Formula, Space group, System, Method, Result
rhodium silicide, P213, "suspended 0.59 nm diameter [110]-oriented nanowire, Rh7Si7 per period, 14 atoms in total", DFT-r2SCAN, N_broken/N_bulk for bonds no longer than 2.98 Å in the ideal cut 43 %; fraction of undercoordinated atoms in the ideal bulk-cut structure 100 %
cobalt, P63/mmc, "suspended 0.93 nm diameter [10-10]-oriented nanowire, 28 atoms/cell", DFT-PBEsol, N_broken/N_bulk for bonds no longer than 2.92 Å in the ideal cut 25 %; fraction of undercoordinated atoms in the ideal bulk-cut structure 71 %
ruthenium monosilicide, Pm-3m, "suspended 0.43 nm diameter [111]-oriented nanowire, Ru3Si3 per period, 6 atoms in total", DFT-r2SCAN, N_broken/N_bulk for bonds no longer than 3.03 Å in the ideal cut 57 %; fraction of undercoordinated atoms in the ideal bulk-cut structure 100 %
Al3Sc, Pm-3m, "free-standing 0.65 nm diameter [100] nanowire, 8 atoms per repeat, as Al6Sc2", DFT-r2SCAN, N_broken/N_bulk for bonds no longer than 3.47 Å in the ideal cut 44 %; fraction of undercoordinated atoms in the ideal bulk-cut structure 100 %
elemental silver, Fm-3m, "suspended 1.31 nm diameter [111]-oriented nanowire, 55 atoms/cell", DFT-r2SCAN, N_broken/N_bulk for bonds no longer than 3.48 Å in the ideal cut 22 %; fraction of undercoordinated atoms in the ideal bulk-cut structure 65 %
tantalum mononitride, P-6m2, "suspended 0.44 nm diameter [0001]-oriented nanowire, Ta2N2 per period, 4 atoms in total", DFT-r2SCAN, N_broken/N_bulk for bonds no longer than 2.67 Å in the ideal cut 50 %; fraction of undercoordinated atoms in the ideal bulk-cut structure 100 %
niobium metal, Im-3m, "suspended 0.75 nm diameter [111]-oriented nanowire, 7 atoms/cell", DFT-r2SCAN, N_broken/N_bulk for bonds no longer than 3.45 Å in the ideal cut 37 %; fraction of undercoordinated atoms in the ideal bulk-cut structure 86 %
IrAl, Pm-3m, "suspended 1.33 nm diameter [111]-oriented nanowire, Al27Ir27 per period, 54 atoms in total", DFT-r2SCAN, N_broken/N_bulk for bonds no longer than 3.11 Å in the ideal cut 19 %; fraction of undercoordinated atoms in the ideal bulk-cut structure 56 %
ruthenium aluminide, Pm-3m, "suspended 0.48 nm diameter [100]-oriented nanowire, Al2Ru2 per period, 4 atoms in total", DFT-r2SCAN, N_broken/N_bulk for bonds no longer than 3.1 Å in the ideal cut 50 %; fraction of undercoordinated atoms in the ideal bulk-cut structure 100 %
CoSi, P213, "free-standing 1 nm diameter [110] nanowire, 46 atoms per repeat, as Co23Si23", DFT-r2SCAN, N_broken/N_bulk for bonds no longer than 2.75 Å in the ideal cut 24 %; fraction of undercoordinated atoms in the ideal bulk-cut structure 70 %
ruthenium metal, P63/mmc, "suspended 0.86 nm diameter [10-10]-oriented nanowire, 20 atoms/cell", DFT-r2SCAN, N_broken/N_bulk for bonds no longer than 3.17 Å in the ideal cut 30 %; fraction of undercoordinated atoms in the ideal bulk-cut structure 80 %
titanium disilicide, Cmcm, "suspended 0.55 nm diameter [100]-oriented nanowire, Ti2Si4 per period, 6 atoms in total", DFT-r2SCAN, N_broken/N_bulk for bonds no longer than 3.1 Å in the ideal cut 46 %; fraction of undercoordinated atoms in the ideal bulk-cut structure 100 %